Simulation summary

N on O's site in amorphous InGaZnO4 (cooled at 270 K/ps), at an O site originally bonded to Zn at 2.00 Å, Zn at 2.00 Å, In at 2.09 Å, Ga at 2.26 Å; HISS (remark: a learned potential made the glass; not checked against measurements, and a related check on crystals missed; a single hole may be bound too weakly; one site in one model); (0/1-) acceptor level below the conduction band 0.64 eV; (0/1-) acceptor level above the valence band 2.52 eV
N on O's site in amorphous In-Zn oxide (In:Zn = 2:1), at an O site originally bonded to In at 2.10 Å, In at 2.18 Å, In at 2.26 Å, In at 2.26 Å; HSE06 (relaxed in HSE06) (remark: a learned potential made the glass; not checked against measurements, and a related check on crystals missed; the RPA puts such levels lower in energy; one site in one model); (1+/1-) transition level below the conduction band 0.11 eV
H_i in a-In-Ga-Zn-O (In:Ga:Zn = 5:1:6), model 6 (162 atoms/cell); HISS (remark: a learned potential made the glass; not checked against measurements); energy below the CB edge at which the formation energies of the most stable +1 site and the most stable -1 site cross (hydride only for charge -1) -0.58 eV; EC − ε(+1/-1) with each charge state at its lowest-energy site -0.47 eV
one Cl atom replacing one O atom in amorphous In-Zn oxide (In:Zn atomic ratio 5:1), at an O site originally bonded to Zn at 2.04 Å, In at 2.27 Å, In at 2.32 Å, In at 2.43 Å, In at 2.53 Å; HSE06 (relaxed in HSE06) (remark: a learned potential made the glass; not checked against measurements; one site in one model); (1+/1-) transition level below the conduction band -1.11 eV
interstitial H in amorphous In-Ga-Zn oxide (In:Ga:Zn = 1:1:2), mean over sites; HISS (remark: a learned potential made the glass; not checked against measurements; some of its traps are shallow in r2SCAN, and may ionise in a larger cell); (1+/1-) transition level below the conduction band -0.38 eV; CTL (+1/-1) depth from the CBM, including any downhill hop at each charge -0.40 eV
free-standing hexagonal BN monolayer with one B atom replaced by Be; r2SCAN+rVV10 (remark: depends on the cell's size; the conduction band edge is a weakly bound state; such values missed their lab check); (1+/0) donor level below the conduction band 5.66 eV
N on O's site in amorphous In-Ga oxide (In:Ga = 3:1), at an O site originally bonded to In at 2.14 Å, In at 2.19 Å, In at 2.28 Å; DD-PBE0 (remark: a learned potential made the glass; not checked against measurements, and a related check on crystals missed; a single hole may be bound too weakly; one site in one model); (1+/0) donor level below the conduction band 0.37 eV; (0/1-) acceptor level below the conduction band 0.83 eV; (1+/0) donor level above the valence band 2.74 eV; (0/1-) acceptor level above the valence band 2.28 eV
nitrogen-on-oxygen substitutional defect in amorphous indium-gallium-zinc oxide (In:Ga:Zn molar ratio of 4:2:3), original local environment of the O site: 1 Ga at 1.88 Å, 2 Zn at 2.05 and 2.06 Å, 1 In at 2.41 Å; DD-PBE0 (remark: a learned potential made the glass; not checked against measurements, and a related check on crystals missed; a single hole may be bound too weakly; one site in one model); (1+/0) donor level below the conduction band 1.16 eV; (0/1-) acceptor level below the conduction band 1.80 eV; (1+/0) donor level above the valence band 2.06 eV; (0/1-) acceptor level above the valence band 1.43 eV
O-vacancy defect in a-In-Ga-Zn-O of metal composition In:Ga:Zn = 2:3:1 (atomic), model 4 (174 atoms/cell); DD-PBE0 (remark: a learned potential made the glass; not checked against measurements; corrected for the glass's own relaxation); EC − ε(+2/0) with each charge state at its lowest-energy site 0.34 eV
N on O's site in amorphous Ga-Zn oxide (Ga:Zn = 1:1), at an O site originally bonded to Ga at 1.79 Å, Zn at 1.90 Å, Zn at 1.95 Å; HSE06 (relaxed in HSE06) (remark: a learned potential made the glass; not checked against measurements, and a related check on crystals missed; one site in one model); (0/1-) acceptor level below the conduction band 1.00 eV; (0/1-) acceptor level above the valence band 1.87 eV
nitrogen-on-oxygen substitutional defect in amorphous indium-gallium-zinc oxide (In:Ga:Zn molar ratio of 1:3:2), on O site, pre-defect bond distances 1.82 Å to Ga and 1.99/2.00/2.02 Å to Zn; DD-PBE0 (remark: a learned potential made the glass; not checked against measurements, and a related check on crystals missed; a single hole may be bound too weakly; one site in one model); (1+/0) donor level below the conduction band 1.54 eV; (0/1-) acceptor level below the conduction band 1.91 eV; (1+/0) donor level above the valence band 2.37 eV; (0/1-) acceptor level above the valence band 2.01 eV
O-site vacancy in 1:1 In:Ga amorphous oxide (cation atomic ratio), model 7 (180 atoms/cell); hybrid DFT (HSE06) (remark: a learned potential made the glass; not checked against measurements; the RPA puts such levels lower in energy; corrected for the glass's own relaxation); EC − ε(+2/0) with each charge state at its lowest-energy site -0.15 eV